DFT results

PBEsol gives the (001) face of monoclinic Ni3Sb2Sn2 (space group C2/m) (thickness t = 10.2 Å) a density of states within about 0.2 eV of the Fermi energy of 0.479 states/eV per atom. HSE06 predicts that Sb_Sn (site 2 of 2) in tetragonal PbSn4Te5 (space group I4/mmm) (Sb doping level: 12.5%) has a calculated energy separation between the highest filled and lowest empty states of 0.000 eV. PBE gives the (100) face of orthorhombic CoIrRu (space group Imm2) (thickness t = 6.7 Å) a magnetization M of 0.54 μB/atom. PBE gives monoclinic AsBe2CaP (space group C2/m) a hole conductivity effective mass (directional harmonic mean) of 0.245 m_0, a GH of 53.21 GPa, a VRH Young's modulus of 129.4 GPa, a frequency of the highest optical mode at Γ in the computed cell of 514.2 cm⁻¹, an excess enthalpy over a mechanical mixture of P-3m1 CaBe2P2 and P-3m1 CaBe2As2 of 3.958 meV per atom and a ν_VRH of 0.216. PBEsol predicts that the (001) surface of SnS2 (space group Fd-3m) (7.8 Å film) has an E_surf of 0.38 J m⁻². HSE03 gives Se_S (next to 1 Pt and 2 Sn) in a sheet of Pt2S6Sn (on 1 of 18 sublattice sites) a calculated largest Eg near the Fermi energy of 2.079 eV and a calculated energy separation between the highest filled and lowest empty states of 2.079 eV. PBE predicts that a (010) slab of TiSi (titanium monosilicide) (approximately 13 Å thick) has a lattice parameter along the a axis of 3.645 Å, a lattice parameter b of 3.802 Å, a nearest-neighbor distance averaged over all atoms of 2.635 Å and a vertical distance between the top and bottom atoms of 10.66 Å. HSE06@PBE gives a sheet of BN (space group P-6m2) (1 layer) an ionization energy of 6.64 eV. PBEsol gives Y_Gd (site 2 of 2) in bixbyite gadolinium oxide (on 1 of 16 sublattice sites) a net spin magnetization integrated over the cell of 105 μB and a maximum spin magnetic moment on a single atom of 6.785 μB. PBEsol gives N_O (6-fold site) in tetragonal strontium nickel tungstate (on 1 of 18 sublattice sites) a lattice parameter along the a axis of 5.521 Å, a lattice constant c of 7.818 Å, a mean distance between the dopant and its 2 nearest neighbours of 1.869 Å and a lattice volume change on a per-atom basis of -1.040 %. rigid-ion Morse (force field) gives the (11-20) surface of ilmenite-type MgSnO3 (space group R-3) (10.6 Å film) an E_surf of 1.93 J m⁻². PBE+D3 gives the (11-20) face of rhombohedral AsGeMgP (space group R3m) (thickness t = 4.0 Å) an ionization energy of 5.66 eV. PET-OMat-S (machine-learned potential) predicts that trigonal As5In6Sb (space group P3m1) has a second-order elastic constant C44 of 18.80 GPa, a ν_VRH of 0.290 and an estimated Vickers hardness (empirical correlation) of 3.322 GPa. r2SCAN gives a two-dimensional structure of rhombohedral Bi2Te3 (bismuth telluride) (space group R-3m) (layer count 3) a conduction band minimum below the vacuum level of 4.36 eV. In the lab, Bi2Te3 (R-3m) shows an electron affinity of 5.2 eV. PBEsol predicts that Bi_Mo (site 2 of 3) in a sheet of Mo3Se8Ta (on 1 of 9 sublattice sites) has an electron work function of 5.31 eV. PBEsol predicts that the (001) face of B1 zirconium carbide (thickness t = 9.3 Å) has an electron work function of 4.03 eV. Measurements on ZrC (Fm-3m) find a work function of 3.8 eV. HSE06@PBE predicts that the (010) face of monoclinic ordered Ga0.5Al0.5As (space group Cm) (thickness t = 6.0 Å) has an ionization energy of 5.76 eV. PBE predicts that monoclinic B4GaP5 (space group Cm) has a lattice parameter along the a axis of 11.08 Å, a lattice parameter b of 3.324 Å and a lattice constant c of 8.223 Å. PET-OMAD-S (machine-learned potential) predicts that the (100) face of tetragonal ZrSiTe (zirconium silicon telluride) (space group P4/nmm) (thickness t = 9.3 Å) has an E_surf of 1.47 J m⁻². HSE06@PBE gives neutral Pt_Sn in trigonal PtS4Se2Sn2 (space group P-3m1) (supercell of 36 atoms) a calculated largest Eg near the Fermi energy of 0.988 eV and a calculated energy separation between the highest filled and lowest empty states of 0.988 eV. PBEsol predicts that the (110) face of D03 triiron silicide (thickness t = 7.9 Å) has a magnetization M of 1.44 μB/atom. PBEsol predicts that MgSc2GeO6 (space group P21/c) has a cell volume per atom of 10.0 Å³/atom. PBE gives L12 Ag3Au a heat of formation of -0.05 eV atom⁻¹. PBE predicts that Nb3Mo3Al2C4 (space group P-3m1) (remark: doubtful: it includes the strain energy of another functional's geometry) has a heat of formation of -0.37 eV atom⁻¹. PBEsol gives the (110) face of tetragonal ordered Sc0.8Al0.2N (space group I4/m) (thickness t = 4.9 Å) a nearest-neighbor distance averaged over all atoms of 2.033 Å, a slab thickness d between the centres of the outermost atoms of 3.637 Å and a shortest nearest-neighbor distance of 2.015 Å. rev-vdW-DF2 gives monoclinic MoNbS2Se2 (space group Pm) a cell volume per atom of 20.1 Å³/atom. LDA gives a neutral Al-on-Ga antisite in In2GaAlN4 (space group P3m1) (32-atom cell, from the pure elements) (remark: doubtful: it includes the strain energy of another functional's geometry) an energy of formation of -1.67 eV. PBE gives the (001) face of monoclinic Fe3Ni4 (space group C2/m) (thickness t = 17.4 Å) a calculated band gap of 0.00 eV. r2SCAN predicts that neutral V_B in monoclinic WB (tungsten monoboride) (space group C2/c) (supercell of 32 atoms) has a density of states within about 0.4 eV of the Fermi energy of 0.295 states/eV per atom. LAK predicts that orthorhombic PtGe2 (platinum digermanide) (space group Pnnm) has a density of states within about 0.4 eV of the Fermi energy of 0.362 states/eV per atom. PBE predicts that the (0001) surface of Co3Ir (space group P63/mmc) (8.2 Å film) has an electron work function of 5.08 eV. PBEsol+D3(BJ) predicts that the (111) face of antifluorite magnesium germanide (space group Fm-3m) (thickness t = 14.8 Å) has an ionization energy of 2.90 eV.